Simulation summary

Within r²SCAN, ordered Cs0.5Rb0.5Cl [P4/mmm, tetragonal] (remark: doubtful) is found to have a hole mass (harmonic mean over directions) of 1.558 m_e.